Computed values

Formula, Symmetry, Method, Result
MoNi3P2, "Pmc21, no. 26", r2SCAN meta-GGA, interband part of Im ε(ω) at a photon energy of 3 eV 15; interband part of Im ε(ω) at a photon energy of 5 eV 9.9
Ca3Ag7Ga4, "C2/m, no. 12", r2SCAN meta-GGA, interband part of Im ε(ω) at a photon energy of 0.5 eV 87; interband part of Im ε(ω) at a photon energy of 0.75 eV 60; interband part of Im ε(ω) at a photon energy of 1 eV 40; interband part of Im ε(ω) at a photon energy of 1.25 eV 31; interband part of Im ε(ω) at a photon energy of 1.5 eV 25; interband part of Im ε(ω) at a photon energy of 2 eV 15
LaAuGa, Imm2, r2SCAN meta-GGA, interband part of Im ε(ω) at a photon energy of 0.5 eV 37; interband part of Im ε(ω) at a photon energy of 0.75 eV 46; interband part of Im ε(ω) at a photon energy of 1 eV 30; interband part of Im ε(ω) at a photon energy of 1.25 eV 27; interband part of Im ε(ω) at a photon energy of 1.5 eV 27; interband part of Im ε(ω) at a photon energy of 2 eV 20
Sc3HfZn2, "P4/mmm, no. 123", r2SCAN meta-GGA, interband part of Im ε(ω) at a photon energy of 3 eV 11; interband part of Im ε(ω) at a photon energy of 5 eV 5.9
Ti4CoZn, P4/mmm, r2SCAN meta-GGA, interband part of Im ε(ω) at a photon energy of 3 eV 15; interband part of Im ε(ω) at a photon energy of 5 eV 7.2
Cu2Si, "C2/m, no. 12", r2SCAN meta-GGA, interband part of Im ε(ω) at a photon energy of 3 eV 16; interband part of Im ε(ω) at a photon energy of 5 eV 8.0
SrCuP2, "Fmm2, no. 42", r2SCAN meta-GGA, interband part of Im ε(ω) at a photon energy of 3 eV 6.6; interband part of Im ε(ω) at a photon energy of 5 eV 11
ZrCo3B2, "R-3m, no. 166", r2SCAN meta-GGA, interband part of Im ε(ω) at a photon energy of 3 eV 14; interband part of Im ε(ω) at a photon energy of 5 eV 10
Y2Mg2Ru, "I4/mmm, no. 139", r2SCAN meta-GGA, interband part of Im ε(ω) at a photon energy of 0.5 eV 24; interband part of Im ε(ω) at a photon energy of 0.75 eV 22; interband part of Im ε(ω) at a photon energy of 1 eV 32; interband part of Im ε(ω) at a photon energy of 1.25 eV 34; interband part of Im ε(ω) at a photon energy of 1.5 eV 28; interband part of Im ε(ω) at a photon energy of 2 eV 19
Sr4Pd3Pt, Pmm2, r2SCAN meta-GGA, interband part of Im ε(ω) at a photon energy of 0.5 eV 37; interband part of Im ε(ω) at a photon energy of 0.75 eV 29; interband part of Im ε(ω) at a photon energy of 1 eV 27; interband part of Im ε(ω) at a photon energy of 1.25 eV 23; interband part of Im ε(ω) at a photon energy of 1.5 eV 17; interband part of Im ε(ω) at a photon energy of 2 eV 11
Ba2Pd2Ge, "Fdd2, no. 43", r2SCAN meta-GGA, interband part of Im ε(ω) at a photon energy of 3 eV 9.0; interband part of Im ε(ω) at a photon energy of 5 eV 6.1
CaPt5Si3, Cmcm, r2SCAN meta-GGA, interband part of Im ε(ω) at a photon energy of 3 eV 11; interband part of Im ε(ω) at a photon energy of 5 eV 7.0
SrPdAl6, P4/mmm, r2SCAN meta-GGA, interband part of Im ε(ω) at a photon energy of 0.5 eV 38; interband part of Im ε(ω) at a photon energy of 0.75 eV 30; interband part of Im ε(ω) at a photon energy of 1 eV 32; interband part of Im ε(ω) at a photon energy of 1.25 eV 27; interband part of Im ε(ω) at a photon energy of 1.5 eV 20; interband part of Im ε(ω) at a photon energy of 2 eV 20
BaSr2Pd9, "R-3m, no. 166", r2SCAN meta-GGA, interband part of Im ε(ω) at a photon energy of 3 eV 11; interband part of Im ε(ω) at a photon energy of 5 eV 5.6
GaV4S8, "F-43m, no. 216", r2SCAN meta-GGA, interband part of Im ε(ω) at a photon energy of 0.5 eV 5.7; interband part of Im ε(ω) at a photon energy of 0.75 eV 2.6; interband part of Im ε(ω) at a photon energy of 1 eV 3.1; interband part of Im ε(ω) at a photon energy of 1.25 eV 8.3; interband part of Im ε(ω) at a photon energy of 1.5 eV 3.5; interband part of Im ε(ω) at a photon energy of 2 eV 8.0
SrAg3S3, "R-3, no. 148", r2SCAN meta-GGA, interband part of Im ε(ω) at a photon energy of 3 eV 0.91; interband part of Im ε(ω) at a photon energy of 5 eV 5.3
La2Ni3IrSi4, "P4mm, no. 99", r2SCAN meta-GGA, interband part of Im ε(ω) at a photon energy of 3 eV 9.5; interband part of Im ε(ω) at a photon energy of 5 eV 8.8
Y3IrAg2, "Cmmm, no. 65", r2SCAN meta-GGA, interband part of Im ε(ω) at a photon energy of 3 eV 7.8; interband part of Im ε(ω) at a photon energy of 5 eV 9.6
ytterbium dicarbide, "I4/mmm, no. 139", r2SCAN meta-GGA, interband part of Im ε(ω) at a photon energy of 0.5 eV 17; interband part of Im ε(ω) at a photon energy of 0.75 eV 15; interband part of Im ε(ω) at a photon energy of 1 eV 17; interband part of Im ε(ω) at a photon energy of 1.25 eV 16; interband part of Im ε(ω) at a photon energy of 1.5 eV 8.9; interband part of Im ε(ω) at a photon energy of 2 eV 4.4
La2Rh4SnAs3, "P-4m2, no. 115", r2SCAN meta-GGA, interband part of Im ε(ω) at a photon energy of 0.5 eV 42; interband part of Im ε(ω) at a photon energy of 0.75 eV 34; interband part of Im ε(ω) at a photon energy of 1 eV 31; interband part of Im ε(ω) at a photon energy of 1.25 eV 26; interband part of Im ε(ω) at a photon energy of 1.5 eV 17; interband part of Im ε(ω) at a photon energy of 2 eV 14
WNi, "P21/m, no. 11", r2SCAN meta-GGA, interband part of Im ε(ω) at a photon energy of 0.5 eV 75; interband part of Im ε(ω) at a photon energy of 0.75 eV 62; interband part of Im ε(ω) at a photon energy of 1 eV 45; interband part of Im ε(ω) at a photon energy of 1.25 eV 37; interband part of Im ε(ω) at a photon energy of 1.5 eV 29; interband part of Im ε(ω) at a photon energy of 2 eV 25
CaHfTiPt2, "I-4m2, no. 119", r2SCAN meta-GGA, interband part of Im ε(ω) at a photon energy of 3 eV 7.4; interband part of Im ε(ω) at a photon energy of 5 eV 9.8
Pt6Cu5B, Immm, r2SCAN meta-GGA, interband part of Im ε(ω) at a photon energy of 0.5 eV 78; interband part of Im ε(ω) at a photon energy of 0.75 eV 50; interband part of Im ε(ω) at a photon energy of 1 eV 35; interband part of Im ε(ω) at a photon energy of 1.25 eV 27; interband part of Im ε(ω) at a photon energy of 1.5 eV 23; interband part of Im ε(ω) at a photon energy of 2 eV 22
Rh5SnB2, "Immm, no. 71", r2SCAN meta-GGA, interband part of Im ε(ω) at a photon energy of 3 eV 15; interband part of Im ε(ω) at a photon energy of 5 eV 10
V5Cr4Pd, P4/mmm, r2SCAN meta-GGA, interband part of Im ε(ω) at a photon energy of 0.5 eV 86; interband part of Im ε(ω) at a photon energy of 0.75 eV 44; interband part of Im ε(ω) at a photon energy of 1 eV 35; interband part of Im ε(ω) at a photon energy of 1.25 eV 26; interband part of Im ε(ω) at a photon energy of 1.5 eV 21; interband part of Im ε(ω) at a photon energy of 2 eV 23
La3Rh4Si4, I-43m, r2SCAN meta-GGA, interband part of Im ε(ω) at a photon energy of 0.5 eV 34; interband part of Im ε(ω) at a photon energy of 0.75 eV 22; interband part of Im ε(ω) at a photon energy of 1 eV 28; interband part of Im ε(ω) at a photon energy of 1.25 eV 22; interband part of Im ε(ω) at a photon energy of 1.5 eV 21; interband part of Im ε(ω) at a photon energy of 2 eV 17
La3Ir3Si, "C2/m, no. 12", r2SCAN meta-GGA, interband part of Im ε(ω) at a photon energy of 3 eV 16; interband part of Im ε(ω) at a photon energy of 5 eV 8.6
Nb6BiSb, "Pm-3, no. 200", r2SCAN meta-GGA, interband part of Im ε(ω) at a photon energy of 3 eV 22; interband part of Im ε(ω) at a photon energy of 5 eV 9.1
TiSeS, "P21/m, no. 11", r²SCAN+rVV10, interband part of Im ε(ω) at a photon energy of 0.5 eV 6.8; interband part of Im ε(ω) at a photon energy of 0.75 eV 10; interband part of Im ε(ω) at a photon energy of 1 eV 11; interband part of Im ε(ω) at a photon energy of 1.25 eV 13; interband part of Im ε(ω) at a photon energy of 1.5 eV 21; interband part of Im ε(ω) at a photon energy of 2 eV 13
Ba3PdAu, Amm2, r2SCAN meta-GGA, interband part of Im ε(ω) at a photon energy of 3 eV 5.5; interband part of Im ε(ω) at a photon energy of 5 eV 4.0
Mg3Ag2Ga, "P4/mmm, no. 123", r2SCAN meta-GGA, interband part of Im ε(ω) at a photon energy of 3 eV 5.9; interband part of Im ε(ω) at a photon energy of 5 eV 1.9
SrAg2AlS4, "I222, no. 23", r2SCAN meta-GGA, interband part of Im ε(ω) at a photon energy of 3 eV 1.0; interband part of Im ε(ω) at a photon energy of 5 eV 4.5